Task: estimate the r²SCAN ΔSCF on r²SCAN+rVV10 geometries result for a C atom (bonded to 3 H and C; one of 4 alike) of intact adsorbed SiH3(NiPr2) on amorphous SiO2 after drying, with 1.4 free OH/nm² and exposed, strained Si centers (coverage 0.69 per nm²) (remark: its lab check passed, but had no case like this; one small patch, and a learned potential made the glass; the surface is metastable, as it has a lower form; at best metastable, as a reacted form is lower).
Answer: C 1s binding energy (referenced to the vacuum level of the adsorbate-free surface, calibrated to one measured line) 290.54 eV